First-principles data

Hf5ZrAlAs2 (space group Amm2) / DFT (r2SCAN) / calculated band gap: 0.00 eV
pyrite-type SiN2, -1.2% biaxial strain in the (001) plane / hybrid DFT (HSE06) / calculated band gap: 7.01 eV
epsilon-TeI4, +2.4% biaxial strain in the (001) plane / DFT (LDA) / calculated band gap: 1.56 eV
Pt3NbS3Se5 (space group #156), +2.25% uniaxial strain along [0001] / rVV10 / calculated band gap: 0.00 eV
Cd2SiGeP3Sb (space group P1), on the lattice of Cd2SiGeP3As / TPSSh / calculated band gap: 1.28 eV
Sn2AuPd (space group #164), at 2 GPa / WC / calculated band gap: 0.00 eV
Sn3Au3AgIn2 (space group #156), +2.25% shear strain between [11-20] and [0001] / hybrid DFT (HSE06) / calculated band gap: 0.00 eV
C6H18AlCl3N2 (space group #62), -1% uniaxial strain along [100] / r2SCAN+D4 / calculated band gap: 6.60 eV
C16H15 (space group #2) / DD-RSH-CAM / calculated band gap: 2.26 eV
Sn4GeTe5 (space group #79) / DFT (r2SCAN) / calculated band gap: 0.59 eV
CaLa2Nb2O9 (space group I4/mmm) / PBE0 / calculated band gap: 3.79 eV
stannite InMn2CuSe4, -1% uniaxial strain along [110] / DFT-PBEsol / calculated band gap: 0.81 eV
SnGe5 (space group #11), +1.5% biaxial strain in the (001) plane, other dimensions held / v2-sregTM / calculated band gap: 0.00 eV
GaV2B (space group #194), on the lattice of V2GaC / AM05 / calculated band gap: 0.00 eV
Ca2Pd2GaSn3 (space group Cm), at 0.5 GPa / HSE12s / calculated band gap: 0.00 eV
GaTa2C (space group #194), at 15 GPa / hybrid DFT (HSE06) / calculated band gap: 0.00 eV
Zn2AgCu3Si2Te8 (space group #5), -0.5% biaxial strain in the (010) plane / ωB97X / calculated band gap: 5.14 eV
Pb2FeMoO6 (space group P4/mmm) / TASK / calculated band gap: 0.00 eV
Cd2Pb2S3Te (space group #38) / HSE12 / calculated band gap: 1.75 eV
C16H10ZnN4O2 (space group #2), at 1 GPa / HSE06+D3(BJ) (remark: doubtful: the cell isn't fully relaxed) / calculated band gap: 3.34 eV
Cr2VTiN4 (space group #25), at 3 GPa / DFT (r2SCAN) (remark: doubtful) / calculated band gap: 0.00 eV
PbCd3S4 (space group Pm), +2.25% biaxial strain in the (001) plane, other dimensions held / DFT-PBEsol / calculated band gap: 0.82 eV
GaAlIn8P6Sb4 (space group #5), +3% shear strain between [100] and [010] / HSE03+SOC / calculated band gap: 0.34 eV
Al2Au5 (space group #139), at 2.5 GPa / DFT (r2SCAN) / calculated band gap: 0.00 eV; vs experiment: Al2Au5 (orthorhombic) at ambient pressure: band gap = 0 eV (metallic, no gap)
HgPb4STe4 (space group #107) / hybrid DFT (HSE06) / calculated band gap: 0.00 eV
AgCuPt2Mn4 (space group #21), +3% biaxial strain in the (001) plane / HISS / calculated band gap: 0.00 eV
TaGe2 (space group C2/m) / DFT (r2SCAN) / calculated band gap: 0.00 eV; vs experiment: TaGe2 (phase not stated): band gap = 0 eV (metallic, no gap)
C10H8N6 (space group #14), +3.38% shear strain between [100] and [010] / SCAN0 / calculated band gap: 4.84 eV
In2NaBr3 (space group #15), C2 order with 56% unlike pairs / hybrid DFT (HSE06) / calculated band gap: 2.41 eV
In2Ni2LaMg (space group #164) / hybrid DFT (HSE06) / calculated band gap: 0.00 eV
Sc2Cu2In (space group P4/mbm) / DFT-PBEsol / calculated band gap: 0.00 eV
MnAg2SiSSe3 (space group #8) / DFT (LDA) / calculated band gap: 0.34 eV